* Si-terminated tetragonal MoSi2(112) with one Mo atom 3.1 Å below the surface replaced by O, off-site relaxation of O: BEEF-vdW on rescaled rev-vdW-DF2 geometries (remark: the same calculation in rev-vdW-DF2 missed its lab check on pure metals) substitution energy (O taken from gaseous H2O minus H2, Mo returned to solid Mo) 3.26 eV, segregation energy (from the like site 5.0 Å deep, negative if this site is favored) -0.81 eV